* Ag2 Ge1 Hg1 Se1 Te3 [Cm], hole-type charge carriers: r²SCAN + spin-orbit coupling (remark: The undoped crystal's own electrons and holes change the coefficient by 10 μV/K or more up to 10¹⁸ per cm³ at 300 K, up to 10¹⁹ at 600 K and up to 10²⁰ at 900 K, and the second set's often at heavier doping and lower temperature too. Those values, of which some even have their sign reversed, hang on the gap, and on giving electrons and holes the same relaxation time. r2SCAN usually makes a gap too narrow. HSE06 gives these bands a gap of 0.38 eV) S at carrier concentration 1e+18 cm⁻³ and T = 900 K -89 uV/K, S at carrier concentration 1e+19 cm⁻³ and T = 900 K -45 uV/K, S at carrier concentration 1e+20 cm⁻³ and T = 900 K 183 uV/K, S at carrier concentration 1e+21 cm⁻³ and T = 900 K 118 uV/K
* In2SbP [I-42d], electrons: HSE06 + spin-orbit coupling S at carrier concentration 1e+18 cm⁻³ and T = 900 K -276 uV/K, S at carrier concentration 1e+19 cm⁻³ and T = 900 K -124 uV/K